At the HSE06 level, MoN2F4 (P-1) (+1.6% uniaxial strain along [100], other dimensions held) (remark: doubtful: a control may not isolate what it is meant to, or may not be quite as described) shows a theoretical bandgap energy of 2.19 eV.
At the HSE06 level, Sr2Fe3O5 (Cmmm) (in the unit cell of Sr2Cu3O5) (remark: doubtful: it relaxed to a cell whose proportions differ from the given one's by over 8%) shows a theoretical bandgap energy of 0.84 eV.
According to HISS+SOC, Ga3AlBAs5 (R3m) has a theoretical bandgap energy of 0.98 eV.
According to PBEsol, Ti6Cd2Cu (Fmmm) has a theoretical bandgap energy of 0.00 eV.
At the RS-DDH+SOC level, NaLiTiTeO6 (R3) shows a theoretical bandgap energy of 5.49 eV.
At the HSE06 level, HfScTi2P2 (P4mm) shows a theoretical bandgap energy of 0.00 eV.
According to HISS, K2TeO3 (Cc) has a theoretical bandgap energy of 4.99 eV.
According to MS0, Lu3SnC (Pm-3m) (in the unit cell of Sc3SnC) has a theoretical bandgap energy of 0.00 eV.